Calculated properties

* B at the Σ3 (112)[11̄0] symmetric tilt grain boundary of bcc W, one solute atom per 0.74 nm²: DFT (r2SCAN) (remark: this method missed its lab check) segregation energy from an interstitial site in bulk W (negative if bound) (most stable site) -1.70 eV